{"compound": "quadruple perovskite Cu₃LaO₁₂Ru₄", "method": "r2SCAN", "density [g/cm³]": 7.37, "energy above competing phases [meV/atom]": 9, "cohesive energy [eV/atom]": 5.12, "states at Fermi level [per eV per atom]": 0.36}
{"compound": "Mn2GeO4", "space_group": "Pnma", "method": "r2SCAN+U", "energy of formation [eV/atom]": -2.01}